Ir3Si (space group I4/mcm) by OFR2 -> density of states within about 0.4 eV of the Fermi level 0.591 states/eV per atom
Mg4SnGe3N8 (space group P1, triclinic) by DFT-PBEsol -> theoretical band gap 2.22 eV
MgZn5Se4Te2(10-10) (space group P31m, trigonal), 12.4 Å film by DFT-PBEsol -> surface energy 0.31 J/m²
Co2B2O5 (space group P-1, triclinic), In at the Co position (In_Co) (site 2 of 2), 1 in 8 by DFT-HSE06 -> theoretical widest gap near the Fermi level 1.611 eV, theoretical gap between filled and empty levels 1.611 eV, net spin moment of the cell 20 μB, largest spin moment on one atom 2.698 μB